With PBE, we obtain for Y3AlO6 (Cm, #8) a mass per unit volume of 4.503 g/cm³, a mean nearest-neighbour distance of 2.025 Å, a lattice constant a of 13.38 Å, a lattice parameter b of 3.496 Å, a c-axis length of 6.156 Å and a conventional-cell β of 93.19 deg. Calculations on VCr2Sn (Fm-3m, #225) with PBEsol (remark: doubtful) yield a mass per unit volume of 8.024 g/cm³, a mean nearest-neighbour distance of 2.640 Å, a lattice constant a of 6.096 Å and a ⟨dNN⟩ (Cr site, 8-fold coordination) of 2.640 Å. Calculations on IrNi2Cu2 (I4/mmm, #139) with PBEsol yield a mass per unit volume of 12.46 g/cm³, a mean nearest-neighbour distance of 2.474 Å, a lattice constant a of 2.577 Å, a c-axis length of 17.53 Å and a ⟨dNN⟩ (Ir site, 12-fold coordination) of 2.612 Å. With PBE, we obtain for ScBSb2 (Cm, #8) a mass per unit volume of 5.852 g/cm³, a mean nearest-neighbour distance of 2.368 Å, a lattice constant a of 17.23 Å, a lattice parameter b of 3.716 Å, a c-axis length of 8.533 Å and a conventional-cell β of 111.2 deg.